DFT results

## Hf2Ni2GaSb (#122)
r²SCAN results
gap slope with pressure: 6.6 meV/GPa
calculated gap slope with log volume: -0.94 eV
calculated least direct gap slope with log volume: -0.94 eV
hydrostatic bulk modulus: 143 GPa

## CsTlFe2I8 (P-3)
r²SCAN+U+rVV10 results
electron mass (in the ab plane): 12 m_e
electron mass (along c): 21 m_e